S5 Te1 Ti1 V2 in P3m1, trigonal
functional: r²SCAN+D3(BJ)
mass density: 4.191 g/cm³
mean nearest-neighbour (NN) spacing: 2.421 Å
length of lattice vector a: 3.299 Å
c: 18.40 Å
average nearest-neighbor distance at the 6-coordinate Ti site: 2.425 Å

Ba2PBr in R-3m
functional: PBEsol
mass density: 4.420 g/cm³
mean nearest-neighbour (NN) spacing: 3.237 Å
length of lattice vector a: 4.638 Å
c: 23.33 Å
average nearest-neighbor distance at the 6-coordinate Br site: 3.474 Å
expt.: density = 4.33 g/cm³ (anti-α-NaFeO2 type), a = 4.67, c = 23.38 Å (anti-α-NaFeO2 type)

Pd1 Sn1 in P2₁3, cubic
functional: r2SCAN
mass density: 9.987 g/cm³
mean nearest-neighbour (NN) spacing: 2.808 Å
length of lattice vector a: 5.310 Å
average nearest-neighbor distance at the 7-coordinate Sn site: 2.842 Å

ordered MgS₀.₆Se₀.₂Te₀.₂ in Imm2, orthorhombic
functional: r2SCAN
mass density: 2.779 g/cm³
mean nearest-neighbour (NN) spacing: 2.513 Å
length of lattice vector a: 4.176 Å
cell parameter along the b axis: 4.176 Å
c: 29.07 Å
average nearest-neighbor distance at the 4-coordinate Mg site: 2.548 Å

Zr3N in P6322
functional: r2SCAN
mass density: 6.522 g/cm³
mean nearest-neighbour (NN) spacing: 2.267 Å
length of lattice vector a: 5.665 Å
c: 5.271 Å
avg. distance from Zr to its 2 NNs: 2.267 Å

Au1 Ga1 La1 Zn2 in Imm2, orthorhombic
functional: r2SCAN
mass density: 8.860 g/cm³
mean nearest-neighbour (NN) spacing: 2.686 Å
length of lattice vector a: 4.407 Å
cell parameter along the b axis: 4.429 Å
c: 10.30 Å
average nearest-neighbor distance at the 5-coordinate Ga site: 2.563 Å

Ca1 Hf2 Mg1 O6 in Imm2, orthorhombic
functional: r2SCAN
mass density: 7.025 g/cm³
mean nearest-neighbour (NN) spacing: 2.080 Å
length of lattice vector a: 5.726 Å
cell parameter along the b axis: 7.846 Å
c: 5.445 Å
average nearest-neighbor distance at the 5-coordinate Mg site: 2.148 Å

Pb3 S1 Te3 Zn1 in R3m, rhombohedral
functional: r2SCAN
mass density: 6.243 g/cm³
mean nearest-neighbour (NN) spacing: 2.666 Å
length of lattice vector a: 8.741 Å
c: 13.29 Å
average nearest-neighbor distance at the 4-coordinate Pb site: 3.079 Å